{"compound": "Ga6As5Sb", "space_group": "P3m1, trigonal", "system": "neutral O in an interstitial position, 36-atom cell, μ_i = μ_i(pure element)", "method": "HSE06", "remark": "doubtful: it includes the strain energy of another functional's geometry", "formation energy [eV]": -0.98}
{"compound": "YPd6Cu6", "space_group": "C2/m, monoclinic", "system": "neutral B in an interstitial position, 26-atom cell, μ_i = μ_i(pure element)", "method": "SG4", "remark": "doubtful: it includes the strain energy of another functional's geometry", "formation energy [eV]": 0.18}
{"compound": "Mg2IrAl3", "space_group": "R-3m, rhombohedral", "system": "neutral H in an interstitial position, 24-atom cell, μ_i = μ_i(pure element)", "method": "HSE06", "remark": "doubtful: it includes the strain energy of another functional's geometry", "formation energy [eV]": 0.47}
{"compound": "Ni7Sn8", "space_group": "P2/m, monoclinic", "system": "neutral Sn-site vacancy (next to 5 Ni and 1 Sn), Ni-rich environment, 30 atoms per supercell", "method": "LDA", "remark": "doubtful: it includes the strain energy of another functional's geometry", "formation energy [eV]": 1.97}
{"compound": "SrMgAlSn2", "space_group": "I-4m2, tetragonal", "system": "neutral N in an interstitial position, 45-atom cell, μ_i = μ_i(pure element)", "method": "vdW-DF-C09", "remark": "doubtful: it includes the strain energy of another functional's geometry", "formation energy [eV]": -0.60}
{"compound": "TiNbZn4", "space_group": "F-43m, cubic", "system": "neutral Nb-site vacancy, 24-atom cell, μ_i = μ_i(pure element)", "method": "optB88-vdW", "remark": "doubtful: it includes the strain energy of another functional's geometry", "formation energy [eV]": 1.50}
{"compound": "Ge2PtS2Te2", "system": "neutral Ge-on-Pt antisite defect in a sheet, 35-atom cell, μ_i = μ_i(pure element)", "method": "PBEsol", "formation energy [eV]": 1.89}
{"compound": "Au3In4", "space_group": "C2/m, monoclinic", "system": "neutral Au self-interstitial, Au-rich environment, 28 atoms per supercell", "method": "HSE06", "remark": "doubtful: it includes the strain energy of another functional's geometry", "formation energy [eV]": 0.21}
{"compound": "YSc4AlN6", "space_group": "P2/m, monoclinic", "system": "neutral Al-on-Sc antisite defect (site 2 of 2), 24-atom cell, μ_i = μ_i(pure element)", "method": "r2SCAN", "formation energy [eV]": 2.33}
{"compound": "Pt2Cu3", "space_group": "Pm, monoclinic", "system": "neutral N in an interstitial position, Cu-rich environment, 30 atoms per supercell", "method": "vdW-DF-cx", "remark": "doubtful: it includes the strain energy of another functional's geometry", "formation energy [eV]": 1.89}
{"compound": "Sr3Pd4Sb4", "space_group": "Pmmm, orthorhombic", "system": "neutral Sr self-interstitial, 33-atom cell, μ_i = μ_i(pure element)", "method": "AM05", "remark": "doubtful: it includes the strain energy of another functional's geometry", "formation energy [eV]": 0.42}
{"compound": "Cs4Rb2SbBi", "space_group": "P-6m2, hexagonal", "system": "neutral Rb-site vacancy (9-fold site), 32-atom cell, μ_i = μ_i(pure element)", "method": "r2SCAN", "formation energy [eV]": 1.27}
{"compound": "Hf4ZrS9Se", "space_group": "P3m1", "system": "neutral Hf interstitial, 60-atom cell, from the pure elements", "method": "HSE06+D3(BJ)", "remark": "doubtful: it includes the strain energy of another functional's geometry", "formation energy [eV]": -1.09}
{"compound": "YFePdSi2", "space_group": "I-4m2, tetragonal", "system": "neutral Fe self-interstitial, 25-atom cell, μ_i = μ_i(pure element)", "method": "HSE06", "remark": "doubtful: it includes the strain energy of another functional's geometry", "formation energy [eV]": 3.94}
{"compound": "Zr4IrGa", "space_group": "P4/mcc, tetragonal", "system": "neutral Ir-on-Ga antisite defect, 24-atom cell, μ_i = μ_i(pure element)", "method": "PET-OMAD-S (machine-learned potential)", "formation energy [eV]": -0.24}
{"compound": "Nb2Cr3Si", "space_group": "R-3m, rhombohedral", "system": "neutral Cr-site vacancy, 24-atom cell, μ_i = μ_i(pure element)", "method": "PBEsol", "formation energy [eV]": 2.88}
{"compound": "TiVN", "space_group": "P3m1, trigonal", "system": "neutral Ti-site vacancy, 27-atom cell, μ_i = μ_i(pure element)", "method": "HSE06", "remark": "doubtful: it includes the strain energy of another functional's geometry", "formation energy [eV]": 4.21}
{"compound": "La2Pd4Ga3Si", "space_group": "C222", "system": "neutral Ga vacancy (5-fold site), 30-atom cell, from the pure elements", "method": "PET-OMat-S (machine-learned potential)", "formation energy [eV]": 1.77}
{"compound": "Hg2Zn2OF6", "space_group": "Fd-3m", "system": "neutral Ar interstitial, 44-atom cell, from the pure elements", "method": "r2SCAN+D4", "formation energy [eV]": 3.60}
{"compound": "TaFe4In", "space_group": "F-43m, cubic", "system": "neutral In-on-Fe antisite defect, 24-atom cell, μ_i = μ_i(pure element)", "method": "PBEsol", "formation energy [eV]": 1.98}
{"compound": "Ca2LaAlN", "space_group": "P4/mmm, tetragonal", "system": "neutral La-on-Ca antisite defect, 30-atom cell, μ_i = μ_i(pure element)", "method": "r2SCAN+rVV10", "formation energy [eV]": -0.74}
{"compound": "In8P6AsSb", "space_group": "Amm2, orthorhombic", "system": "neutral Sb-on-In antisite defect (next to 1 As, 2 P and 1 Sb), 32-atom cell, μ_i = μ_i(pure element)", "method": "MACE-MPA-0 (machine-learned potential)", "formation energy [eV]": 1.11}
{"compound": "InAl5Sb6", "space_group": "Pm, monoclinic", "system": "neutral Sb-site vacancy (site 5 of 6), 24-atom cell, μ_i = μ_i(pure element)", "method": "SCAN", "remark": "doubtful: it includes the strain energy of another functional's geometry", "formation energy [eV]": 3.78}
{"compound": "Mg3La4Co2", "space_group": "P2/m", "system": "neutral La vacancy (15-fold site), 36-atom cell, from the pure elements", "method": "r2SCAN", "formation energy [eV]": 2.40}